Task: estimate the DFT-PBEsol result for KRbLaYTe$_2$S$_2$ (P2/m, No. 10).
Answer: hole effective mass m$_h$* harmonically averaged over directions 0.388 m_0, modulus of rigidity (Hill average) 19.95 GPa, aggregate Young's modulus Y (VRH) 49.65 GPa, highest Gamma-point phonon wavenumber of the calculated cell 220.6 cm^-1, Voigt-Reuss-Hill Poisson ratio ν$_{VRH}$ 0.244 and longitudinal sound velocity v$_l$ (polycrystalline) 3.720 km s⁻¹

Q: What does DFT-HSE06 give for Pb$_2$WO$_5$ (C2/c, No. 15)?
A: The hole effective mass m$_h$* harmonically averaged over directions is 0.392 m_0, the modulus of rigidity (Hill average) is 33.11 GPa, the aggregate Young's modulus Y (VRH) is 86.58 GPa, the highest Gamma-point phonon wavenumber of the calculated cell is 892.4 cm^-1, the Voigt-Reuss-Hill Poisson ratio ν$_{VRH}$ is 0.308 and the longitudinal sound velocity v$_l$ (polycrystalline) is 3.579 km s⁻¹.